Computed values

We ran PET-OMAD-S (machine-learned potential) on Sr2AuAg intermetallic [P4/mmm] and found that its shear modulus (Hill average) is 18.22 GPa, its Young's modulus (Hill average) is 46.95 GPa, its elastic constant C11 is 61.23 GPa, its elastic constant C12 is 25.90 GPa, its elastic constant C13 is 25.21 GPa and its elastic constant C33 is 58.27 GPa.
When Si6C3SnGe2 [Fmm2] is calculated with PET-MAD-S 1.6 (machine-learned potential), the shear modulus (Hill average) is 61.24 GPa, the Young's modulus (Hill average) is 154.3 GPa, the highest zone-centre vibration of the computed cell is 712.6 cm⁻¹, the energy of mixing from Si2CSn and Si2CGe in the Fmm2 structure is 1.877 meV/atom, the Poisson's ratio (Hill average) is 0.259 and the Vickers hardness (empirical estimate) is 9.248 GPa.
We ran SevenNet-0 (machine-learned potential) on Sr2Co6Al3Ga intermetallic [P-6m2] and found that its shear modulus (Hill average) is 53.53 GPa, its Young's modulus (Hill average) is 138.6 GPa, its highest zone-centre vibration of the computed cell is 394.7 cm⁻¹, its energy of mixing from SrCo3Ga2 and SrCo3Al2 in the P6/mmm structure is -2.034 meV/atom, its Poisson's ratio (Hill average) is 0.294 and its longitudinal speed of sound in a polycrystal is 5.595 km/s.
When Nb4SiCN2 [Pmm2] is calculated with PET-OMat-S (machine-learned potential), the shear modulus (Hill average) is 109.8 GPa, the Young's modulus (Hill average) is 284.1 GPa, the Poisson's ratio (Hill average) is 0.294, the longitudinal speed of sound in a polycrystal is 7.257 km/s, the transverse speed of sound in a polycrystal is 3.920 km/s and the elastic Debye temperature is 557.2 K.
We ran HSE06+D3(BJ) on ordered Al2Se1.5S1.5 [Cm] and found that its shear modulus (Hill average) is 28.28 GPa, its Young's modulus (Hill average) is 71.27 GPa, its highest zone-centre vibration of the computed cell is 525.4 cm⁻¹, its energy of mixing from Al2Se3 and Al2S3 in the P3m1 structure is 11.38 meV/atom and its Poisson's ratio (Hill average) is 0.260.
We ran MACE-MPA-0+D3(BJ) (machine-learned potential) on CsCaBr2Cl [Cmmm] and found that its shear modulus (Hill average) is 11.20 GPa, its Young's modulus (Hill average) is 28.67 GPa, its highest zone-centre vibration of the computed cell is 249.2 cm⁻¹, its Poisson's ratio (Hill average) is 0.280, its longitudinal speed of sound in a polycrystal is 3.226 km/s and its transverse speed of sound in a polycrystal is 1.784 km/s.
When CoAuAg2 intermetallic [R3m] is calculated with EAM (force field), the shear modulus (Hill average) is 40.64 GPa, the Young's modulus (Hill average) is 110.5 GPa, the elastic constant C11 is 204.9 GPa, the elastic constant C12 is 107.2 GPa, the elastic constant C13 is 89.08 GPa and the elastic constant C33 is 201.9 GPa.
We ran PET-OMat-S (machine-learned potential) on silver gold aluminum oxide (AgAuAl2O4) [P-6m2] (1 + 1 superlattice) and found that its shear modulus (Hill average) is 70.82 GPa, its Young's modulus (Hill average) is 185.5 GPa, its highest zone-centre vibration of the computed cell is 730.0 cm⁻¹ and its Poisson's ratio (Hill average) is 0.310.
When titanium vanadium carbide (TiVC) [R-3m] is calculated with SevenNet-0 (machine-learned potential), the shear modulus (Hill average) is 59.65 GPa, the Young's modulus (Hill average) is 158.6 GPa, the elastic constant C11 is 252.5 GPa, the elastic constant C12 is 105.3 GPa, the elastic constant C13 is 106.0 GPa and the elastic constant C33 is 256.8 GPa.
When strontium titanium germanide (SrTiGe) [P4/nmm] is calculated with SevenNet-0 (machine-learned potential) (remark: doubtful: it relaxed to a cell whose proportions differ from the given one's by over 8%), the shear modulus (Hill average) is 9.57 GPa, the Young's modulus (Hill average) is 24.88 GPa, the elastic constant C11 is 45.27 GPa, the elastic constant C12 is 16.18 GPa, the elastic constant C13 is 11.85 GPa and the elastic constant C33 is 25.46 GPa.
We ran SevenNet-l3i5 (machine-learned potential) on VPt4 intermetallic [I4/m] and found that its shear modulus (Hill average) is 65.86 GPa, its Young's modulus (Hill average) is 181.1 GPa, its elastic constant C11 is 321.2 GPa, its elastic constant C12 is 193.6 GPa, its elastic constant C13 is 212.2 GPa and its elastic constant C33 is 289.6 GPa.
When AuAgCu2 intermetallic [P4/mmm] is calculated with PET-OMAD-S (machine-learned potential), the shear modulus (Hill average) is 40.06 GPa, the Young's modulus (Hill average) is 109.9 GPa, the elastic constant C11 is 193.9 GPa, the elastic constant C12 is 106.0 GPa, the elastic constant C13 is 133.7 GPa and the elastic constant C33 is 154.6 GPa.
We ran SevenNet-0 (machine-learned potential) on zirconium hafnium tantalum nitride (ZrHf2TaN4) [P2/m] and found that its shear modulus (Hill average) is 77.16 GPa, its Young's modulus (Hill average) is 212.9 GPa, its Poisson's ratio (Hill average) is 0.380, its longitudinal speed of sound in a polycrystal is 5.702 km/s, its transverse speed of sound in a polycrystal is 2.510 km/s and its elastic Debye temperature is 372.5 K.
When BaSrAsBr [R3m] is calculated with PET-OMAD-S (machine-learned potential), the shear modulus (Hill average) is 11.67 GPa, the Young's modulus (Hill average) is 30.26 GPa, the elastic constant C11 is 44.91 GPa, the elastic constant C12 is 18.18 GPa, the elastic constant C13 is 12.19 GPa and the elastic constant C33 is 47.69 GPa.
We ran MACE-MPA-0 (machine-learned potential) on RbZnCdBO3Cl2 [R3] and found that its shear modulus (Hill average) is 12.86 GPa, its Young's modulus (Hill average) is 33.78 GPa, its highest zone-centre vibration of the computed cell is 1189 cm⁻¹, its energy of mixing from RbZn2BO3Cl2 and RbCd2BO3Cl2 in the R32 structure is -5.186 meV/atom, its Poisson's ratio (Hill average) is 0.313 and its longitudinal speed of sound in a polycrystal is 3.962 km/s.
When chalcopyrite CuGaTe2 is calculated with PET-OMAD-S (machine-learned potential), the shear modulus (Hill average) is 22.42 GPa, the Young's modulus (Hill average) is 58.98 GPa, the elastic constant C11 is 71.38 GPa, the elastic constant C12 is 44.30 GPa, the elastic constant C13 is 43.95 GPa and the elastic constant C33 is 71.36 GPa. In the lab, it shows a Young's modulus of 60.4 GPa (chalcopyrite, ultrasound).
When Ga4PAsSb2 [Amm2] is calculated with DFT (PBEsol), the shear modulus (Hill average) is 35.52 GPa, the Young's modulus (Hill average) is 89.23 GPa, the Poisson's ratio (Hill average) is 0.256, the Vickers hardness (empirical estimate) is 5.364 GPa, the longitudinal speed of sound in a polycrystal is 4.538 km/s and the transverse speed of sound in a polycrystal is 2.599 km/s.
We ran SevenNet-0+D3(BJ) (machine-learned potential) on Al2Sn2Si2O11 [P-1] and found that its shear modulus (Hill average) is 15.97 GPa, its Young's modulus (Hill average) is 41.92 GPa, its highest zone-centre vibration of the computed cell is 969.3 cm⁻¹ and its Poisson's ratio (Hill average) is 0.313.
When WRuCu2 [I4/mmm] is calculated with MACE-MPA-0 (machine-learned potential), the shear modulus (Hill average) is 75.01 GPa, the Young's modulus (Hill average) is 203.6 GPa, the elastic constant C11 is 334.3 GPa, the elastic constant C12 is 286.3 GPa, the elastic constant C13 is 171.3 GPa and the elastic constant C33 is 273.7 GPa.
When Zn4SiGeO8 [F-43m] is calculated with rigid-ion Morse (force field), the shear modulus (Hill average) is 95.95 GPa, the Young's modulus (Hill average) is 246.1 GPa, the highest zone-centre vibration of the computed cell is 909.8 cm⁻¹, the energy of mixing from Zn2GeO4 and Zn2SiO4 in the Fd-3m structure is 5.036 meV/atom, the Poisson's ratio (Hill average) is 0.282 and the longitudinal speed of sound in a polycrystal is 7.277 km/s.
When Cu7Ga intermetallic [Fm-3m] is calculated with GFN1-xTB (tight binding), the shear modulus (Hill average) is 19.43 GPa, the Young's modulus (Hill average) is 53.27 GPa, the elastic constant C11 is 86.72 GPa, the elastic constant C12 is 59.60 GPa, the elastic constant C44 is 24.74 GPa and the Poisson's ratio (Hill average) is 0.371.
We ran SevenNet-l3i5 (machine-learned potential) on EuAg2Zn2 intermetallic [I4/mmm] and found that its shear modulus (Hill average) is 12.91 GPa, its Young's modulus (Hill average) is 35.98 GPa, its elastic constant C11 is 61.40 GPa, its elastic constant C12 is 48.91 GPa, its elastic constant C13 is 54.20 GPa and its elastic constant C33 is 79.78 GPa.
We ran hybrid DFT (HSE06) on MoRhNi intermetallic [P6_3/mmc] (remark: doubtful) and found that its shear modulus (Hill average) is 82.83 GPa, its Young's modulus (Hill average) is 225.1 GPa, its elastic constant C11 is 390.6 GPa, its elastic constant C12 is 257.0 GPa, its elastic constant C13 is 145.9 GPa and its elastic constant C33 is 512.1 GPa.
We ran DFT (PBEsol) on CaMgZnWO6 [R3] and found that its shear modulus (Hill average) is 53.88 GPa, its Young's modulus (Hill average) is 143.0 GPa, its elastic constant C11 is 241.1 GPa, its elastic constant C12 is 111.3 GPa, its elastic constant C13 is 83.93 GPa and its elastic constant C33 is 210.3 GPa.